When Ge3SiTe6 (P1) is calculated with r²SCAN's bands fitted to HSE06's (with spin-orbit coupling), the band gap of the bands used, in HSE06 with spin-orbit coupling is 1.64 eV.

When 1T-GeS2 (P-3m1) (carriers: electrons) is calculated with a model fitted to full electron-phonon transport (PBEsol, on bands fitted to HSE06's) (remark: not converged), the best power factor with electrons, as a mean over directions, by a model fitted to full matrix elements is 19 μW/(cm K²).

We ran r²SCAN+U+rVV10 on magnesium nickel oxide (Mg3NiO4) (Pm-3m) and found that its energy of formation is -2.61 eV/atom.

We ran r²SCAN on magnesium zirconium niobium nitride (Mg3Zr4NbN8) (R-3m) and found that its least plasma energy over polarisations is 3.79 eV, its ratio of the second-greatest to the greatest of the three principal plasma energies is 1, its share of sunlight that a flat surface absorbs is 55 %, its transmittance of daylight through a film 200 nm thick is 4 %, its plasmonic quality −ε1/ε2 at 555 nm is 0.00 and its reflectance at 555 nm is 11 %.

When Mg13O12(O2) (R-3) is calculated with r²SCAN, the calculated band gap is 5.22 eV.

When potassium barium indium oxide (KBa6In2O6) (I4/mmm) is calculated with PBEsol, the volume is 23.0 Å³/atom.

When zinc cobalt sulfide (ZnCo2S4) (Fd-3m) is calculated with r²SCAN, the shear modulus is 63 GPa and the Young's modulus is 160 GPa.

We ran r²SCAN's bands fitted to HSE06's (with spin-orbit coupling) on silver gallium telluride (AgGaTe2) (Pna2_1) (temperature: 900, bands: hse06, carriers: electrons, doping: 19) and found that its band gap of the bands used, in HSE06 with spin-orbit coupling is 1.08 eV.